Simulation summary

amorphous HfO2 with 6.7 F per nm², F atom (bonded to Cl; F-Cl 1.65 Å) of intact adsorbed ClF3, coverage 0.84 per nm² by r2SCAN ΔSCF on r2SCAN+rVV10 geometries (remark: not checked against measurements; one small patch, and a learned potential made the glass; the surface is metastable, as it has a lower form; partly dissociated, with a bond stretched by over 18%; at best metastable, as a reacted form is lower; less sure, as electrons probably drifted into a level that the hole pulls down) → F 1s BE relative to that of F bound to Cl in ClF3 vapor (1.71 Å from the adjacent heavy atom) -0.85 eV, final-state (screening) part of the F 1s shift (relative to F bonded to Cl in gaseous ClF3, 1.71 Å from its heavy neighbour) -1.82 eV